[DFT-r2SCAN] Ca₂ZnNi₂ [Immm]: longest distance from Zn to its first shell of neighbours = 2.462 Å
[DFT-HSE06] HgZnCdSe₃ [Cc], -1% axial strain in the [010] direction: longest distance from Zn to its first shell of neighbours = 2.496 Å, mean transverse strain = 0.330 %
[DFT-r2SCAN] Mg₂ZnO₃ [Cc], biaxial ε_∥ = +2.4%, (001) plane: longest distance from Zn to its first shell of neighbours = 2.009 Å, strain normal to the (001) plane = -1.579 %
[DFT-HSE06] TlInZnSiTe₄ [I222]: longest distance from Zn to its first shell of neighbours = 2.692 Å
[DFT-r2SCAN] BeZn₄SeTe₄ [Imm2], biaxial ε_∥ = +0.5%, (100) plane: longest distance from Zn to its first shell of neighbours = 2.638 Å, strain normal to the (100) plane = -0.321 %
[DFT-HSE06] ZnTeO4 [P2/c], at 12 GPa: longest distance from Zn to its first shell of neighbours = 2.083 Å, change in volume = -7.037 %
[DFT-r2SCAN] Hg₃ZnSeTe₃ [Pmm2]: longest distance from Zn to its first shell of neighbours = 2.678 Å
[DFT-r2SCAN] HfScAu8Zn2 [P-1], at 1.5 GPa: longest distance from Zn to its first shell of neighbours = 3.322 Å, change in volume = -1.065 %
[DFT-HSE06] HgZnS₂ [Pna2₁], biaxial ε_∥ = +1%, (001) plane: longest distance from Zn to its first shell of neighbours = 2.373 Å, strain normal to the (001) plane = -0.706 %
[DFT-r2SCAN] BaSr₂Zn₃O₆ [C2], under 6 GPa pressure: longest distance from Zn to its first shell of neighbours = 1.987 Å, change in volume = -5.668 %
[r2SCAN+D3(BJ)] ZnN₆ [P2₁/c], +1.5% axial strain in the [010] direction: longest distance from Zn to its first shell of neighbours = 2.033 Å, mean transverse strain = -0.469 %
[DFT-HSE06] PbCd₂ZnSe₄ [Pm], biaxial ε_∥ = -1.2%, (001) plane: longest distance from Zn to its first shell of neighbours = 2.567 Å, strain normal to the (001) plane = 0.782 %
[DFT-r2SCAN] Zn₃TeS₂ [I2₁2₁2₁], biaxial ε_∥ = +2%, (001) plane: longest distance from Zn to its first shell of neighbours = 2.655 Å, strain normal to the (001) plane = -1.536 %
[DFT-r2SCAN] Hf₃Rh₆Zn₂Ga [Immm], under 15 GPa pressure: longest distance from Zn to its first shell of neighbours = 2.649 Å, change in volume = -6.211 %
[DFT-r2SCAN] Mg₂Zn₂S₃Te [Amm2], -3.6% axial strain in the [010] direction: longest distance from Zn to its first shell of neighbours = 2.568 Å, mean transverse strain = 1.101 %
[DFT-r2SCAN] Y₂NiZnSi₂ [Pmm2]: longest distance from Zn to its first shell of neighbours = 2.383 Å